crystal; space group; system; theory; remark; result
amorphous SiO2 with 4.1 OH per nm²; -; "band of the Si-O stretch of OH bonded to Si (mixed with the motion of the slab's own bonds; 3 modes per cell) at the reacting site before the step O-H* + SiMe3Cl → O-SiMe3* + HCl, 1.5 nm² cell"; r²SCAN+rVV10; "not checked against measurements; one small patch, and a learned potential made the glass"; infrared intensity (per cell, field normal to the surface) 240 km/mol
YNiGa; Pnma; r2SCAN structure, axes b < a < c; LAK; -; "ballistic conductance per area (across the (001) plane) 0.361 ×10¹⁵ S/m²; ballistic conductance per area (across the (100) plane) 0.471 ×10¹⁵ S/m²; ballistic conductance per area (across the (010) plane) 0.528 ×10¹⁵ S/m²; ballistic conductance per area (across the (110) plane) 0.532 ×10¹⁵ S/m²; ballistic conductance per area (across the (101) plane) 0.439 ×10¹⁵ S/m²; ballistic conductance per area (across the (011) plane) 0.493 ×10¹⁵ S/m²"
InGaZnO4 in a low-density amorphous state at 4.75 g/cm³; -; "Ga atom (bonded to 3 O; to 4 O without the defect; 1.74 Å from the defect) at an O vacancy (charge 0; the missing O was bonded to 2 In and 1 Ga; nearest metals In at 1.7 Å, Ga at 1.7 Å, In at 1.8 Å, Zn at 3.4 Å and In at 3.8 Å)"; LAK on r²SCAN geometries; "such values missed their lab check; a learned potential made the glass"; quadrupole coupling C_Q of ⁷¹Ga 20.6 MHz
freestanding (001)-oriented monoclinic HfO2 (P21/c) thin film with a thickness of 6 cation layers; -; 2 O replaced by 2 F apiece on each surface per 26 Å² cell; r²SCAN+rVV10; "not checked against measurements; the k-mesh can miss a band edge"; electron affinity (from the bulk band edge, mean of both faces) 4.94 eV
a free-standing (110) film of 10 cation layers cut from zinc blende (F-43m) AlN; -; indexed on a 4.4 × 4.4 × 4.4 Å cell, 2×2 cell, with 3 HF taken up on each face per 54 Å² cell; r²SCAN+rVV10; not checked against measurements; "effective coordination number in cation layer 1 (counted from the surface, mean of both faces) 3.6; effective coordination number in cation layer 2 (counted from the surface, mean of both faces) 4.0; effective coordination number in cation layer 3 (counted from the surface, mean of both faces) 4.0; effective coordination number in cation layer 4 (counted from the surface, mean of both faces) 4.0; effective coordination number in cation layer 5 (counted from the surface, mean of both faces) 4.0"
gas-phase reaction GaCl2(OMe) → GaHCl2 + HCHO; -; -; ωB97M-V//PBE0-D3(BJ); not checked against measurements; "reaction enthalpy at 298 K 122.5 kJ/mol; Gibbs energy of reaction at 298 K and 1 bar 79 kJ/mol; Gibbs energy of reaction at 500 K and 1 bar 47 kJ/mol; Gibbs energy of reaction at 700 K and 1 bar 16 kJ/mol"
polar orthorhombic (Pca21) ZrO2 with Ge on 6.25% of the cation sites; -; (111) film at +1% biaxial strain, one quasi-random Zr30Ge2O64 cell, uniform polarization reversal with the polar and spacer layers swapping roles; r2SCAN; "the same calculation in r2SCAN+rVV10 missed its lab check; real films switch at far lower fields"; "intrinsic coercive field from the path's steepest slope (forward) 5.4 MV/cm; intrinsic coercive field from the path's steepest slope (backward) 5.4 MV/cm"
amorphous In-Ga-Zn oxide (In:Ga:Zn = 3:1:1); -; "O atom (neighbours Ga at 1.86 Å (which has 4 O), In at 2.14 Å (6 O), In at 2.19 Å (6 O), In at 2.39 Å (4 O); 3.27 Å from the defect) at an O vacancy holding one H (charge -1; as H on metal; the missing O was bonded to 2 In and 2 Zn; nearest metals Zn at 2.0 Å, In at 2.3 Å, In at 2.4 Å, Ga at 2.5 Å and Zn at 2.6 Å)"; LAK ΔSCF on r²SCAN geometries; "not checked against measurements; a learned potential made the glass; it may ionize in a larger cell; metals trap two of the electrons, and in HSE06 such forms are almost never as stable as charge +1; without the cell's charged background, about 0.2 eV higher per unit of positive charge"; core-level O 1s binding-energy shift (relative to its element's mean in the defect-free film) 0.33 eV
3C-SiC; F-43m; Hf on C's site; r2SCAN; -; "distance from the Hf atom to its nearest neighbour, Si (charge +4) 2.38 Å; displacement of the Hf atom from the lattice site (charge +4) 1.11 Å; distance from the Hf atom to its nearest neighbour, C (charge +3) 2.16 Å; displacement of the Hf atom from the lattice site (charge +3) 1.30 Å; distance from the Hf atom to its nearest neighbour, C (charge +2) 2.16 Å; displacement of the Hf atom from the lattice site (charge +2) 1.32 Å"
gas-phase dissociation IrMe(CO)3⁺ → Ir(CO)3⁺ + CH3; -; -; ωB97M-V//ωB97X-D3(BJ); not checked against measurements; dissociation energy at 0 K 2.16 eV
gas-phase dissociative ionization e⁻ + SiI(OMe)3 → SiI(OMe)2 + OCH3⁺ (rearranged) + 2 e⁻; -; -; r²SCAN-D4//ωB97X-D3(BJ); not checked against measurements; thermochemical threshold energy at 0 K 12.18 eV
Si:As (Fd-3m, [As] = 7.7×10²⁰ cm⁻³, 1.56% of Si sites); -; neutral dopants on a regular lattice, r2SCAN cell of the dopant-free crystal, SOC off; LAK on r²SCAN geometries; not checked against measurements; Fermi level above the conduction band edge (undoped host with as many electrons in jellium) 0.233 eV